Computed values

Mg5 Rh2 in No. 194, (10-11) facet, Mg-terminated, with Mg and 2 Rh beneath and, on the other side, Mg-terminated, with 2 Rh beneath; r²SCAN; mean surface energy: 1.17 J/m²; mean tensile surface stress averaged over directions: 0.5 N/m
Al1 In7 Sb8 in No. 216, (110) facet, In3AlSb4-terminated, with In4Sb4 beneath and, on the other side, In4Sb4-terminated, with In3AlSb4 beneath; r²SCAN+rVV10; mean surface energy: 0.57 J/m²; mean tensile surface stress averaged over directions: 0.5 N/m
Ag3 F8 Pd1 in No. 166, (10-11) facet, terminated by 2 F, with F beneath and, on the other side, F-terminated, with 2 Ag beneath; r²SCAN; mean surface energy: 0.49 J/m²; mean tensile surface stress averaged over directions: 0.8 N/m
Cr3 In1 Te8 V1 in No. 160, (01-12) facet, terminated by 2 Te, with Cr2Te2 beneath and, on the other side, terminated by 2 Te, with CrTe2 beneath; r²SCAN+rVV10; mean surface energy: 0.38 J/m²; mean tensile surface stress averaged over directions: 1.0 N/m
Si2 Te1 Zr5 in No. 140, (001) facet, Te-terminated, with 2 Zr beneath and, on the other side, terminated by 2 Zr, with ZrSi2 beneath; r²SCAN; mean surface energy: 1.32 J/m²; mean tensile surface stress averaged over directions: 1.0 N/m
H1 Li4 Si2 in No. 65, (001) facet, LiSi2-terminated, with Li3H beneath and, on the other side, Li3H-terminated, with LiSi2 beneath; r²SCAN; mean surface energy: 0.84 J/m²; mean tensile surface stress averaged over directions: 0.2 N/m
orthorhombic SiP in No. 36, (001) facet, P-terminated, with 2 P beneath; r²SCAN+rVV10; mean surface energy: 0.14 J/m²; cleavage energy: 17.8 meV/Å²; mean tensile surface stress averaged over directions: 0.1 N/m
Cu2 O4 Sc1 in No. 88, (110) facet, O-terminated, with 2 Cu beneath and, on the other side, O-terminated, with Sc beneath; r²SCAN; mean surface energy: 1.47 J/m²; mean tensile surface stress averaged over directions: 1.3 N/m